First-principles data

We ran PET-OMat-S (machine-learned potential) on tetragonal Pt$_3$OsY$_2$Si$_4$ (P$\bar{4}$m2, No. 115) (+2.4% biaxial strain parallel to (001)) and found that its E$_{strain}$ is 12.53 meV/atom and its average of the two in-plane principal stresses (tension taken as positive) is 4.781 GPa.
When CuAlS2 (P-4m2) is calculated with WC, the theoretical electronic band gap is 1.63 eV. When CuAlS2 (chalcopyrite, I-42d) is measured, the band gap is 3.5 eV (direct).
When monoclinic Ga$_2$LaAg$_3$O$_6$ (C2/m, No. 12) (ε = +2% along [100], all other strain components zero) is calculated with HSE06, the theoretical electronic band gap is 2.20 eV.
We ran PET-OMat-S (machine-learned potential) on orthorhombic ZnMgCo$_4$La$_2$ (Amm2, No. 38) and found that its ΔE$_f$ is 0.06 eV/atom.
When rhombohedral URbF$_6$ (R$\bar{3}$, No. 148) is calculated with LDA+U, the magnetization M is 0.12 Bohr magnetons per atom.
We ran PET-MAD-S 1.6+D3(BJ) (machine-learned potential) on trigonal InCdNaCl$_6$ (P312, No. 149) and found that its B$_0$ is 27 GPa.
We ran optB86b-vdW on orthorhombic Ni$_7$PtCoPd$_3$ (Pmm2, No. 25) and found that its magnetization M is 0.66 Bohr magnetons per atom.
When hexagonal Sn$_2$InLa$_6$ (P$\bar{6}$2m, No. 189) is calculated with PBEsol, the density of states within about 0.2 eV of the Fermi energy is 1.273 states/eV per atom, the shear modulus (VRH average) is 14.09 GPa, the E$_{VRH}$ is 38.49 GPa, the elastic stiffness constant C$_{11}$ is 72.59 GPa, the elastic stiffness constant C$_{12}$ is 43.03 GPa and the elastic stiffness constant C$_{13}$ is 39.25 GPa.
When Pb4Cd2O4BrCl3 (P1) (-1.5% biaxial strain in the (010) plane) is calculated with HSE06, the theoretical electronic band gap is 3.30 eV.
When monoclinic Ag$_2$GeSiTe$_4$ (C2, No. 5) is calculated with MACE-MPA-0 (machine-learned potential) (remark: doubtful: a label or description may not fit the structure that was computed), the total energy with respect to the Fmm2-ordered phase is 9.608 meV/atom.
We ran rSCAN on tetragonal Pd$_2$Ni$_2$GeTa (P4mm, No. 99) and found that its density of states within about 0.2 eV of the Fermi energy is 0.376 states/eV per atom.
When VTeS (P2/m) (spins ferromagnetic) is calculated with HISS, the magnetization M is 0.44 Bohr magnetons per atom.
When hexagonal LaCsTe$_2$ (P6$_3$/mmc, No. 194) is calculated with HSE06 (remark: doubtful: it includes the strain energy of another functional's geometry), the ΔE$_f$ is -1.71 eV/atom.
We ran PBEsol on rhombohedral Hf$_4$N$_3$ (R$\bar{3}$m, No. 166) (-3% biaxial strain parallel to (0001)) and found that its theoretical electronic band gap is 0.00 eV.
We ran r2SCAN+D3(BJ)-ATM on hexagonal Ti$_3$Al (trititanium aluminide) (P6$_3$/mmc, No. 194) (+1.2% biaxial strain parallel to (10$\bar{1}$0)) and found that its E$_{strain}$ is 3.340 meV/atom and its average of the two in-plane principal stresses (tension taken as positive) is 2.750 GPa.
When monoclinic MgPbSe$_2$ (C2/m, No. 12) is calculated with WC, the theoretical electronic band gap is 0.66 eV.
When SeO2 (P42/mbc) is calculated with LDA, the theoretical electronic band gap is 3.43 eV.
When tetragonal Ga$_3$K$_2$ (I4/mmm, No. 139) is calculated with evGW0@r2SCAN, the theoretical min. direct gap is 0.863 eV.
When monoclinic TeAsCl (C2/m, No. 12) is calculated with LAK (remark: doubtful: it includes the strain energy of another functional's geometry), the ΔE$_f$ is -0.32 eV/atom.
We ran HISS on orthorhombic CSe$_2$ (carbon diselenide) (Cmce, No. 64) and found that its theoretical electronic band gap is 3.43 eV.
We ran HSE12 on rhombohedral In$_3$SrBa$_2$Si$_3$H$_3$ (R3, No. 146) and found that its theoretical min. direct gap is 1.708 eV and its median optical transition energy E$_{med}$ is 3.562 eV.
When orthorhombic Zn$_3$MgSeTe$_3$ (Amm2, No. 38) is calculated with PBEsol, the volume is 27.8 A^3/atom.
We ran r2SCAN on tetragonal MnCd$_4$S$_4$Se (I$\bar{4}$, No. 82) (magnetic moments reversed on every other (101) plane) and found that its magnetization M is 0.00 Bohr magnetons per atom.
When monoclinic SnZrSSe$_3$ (Cm, No. 8) (+1.6% biaxial strain parallel to (100)) is calculated with HSE06+D3(BJ), the E$_{strain}$ is 5.012 meV/atom and the average of the two in-plane principal stresses (tension taken as positive) is 2.039 GPa.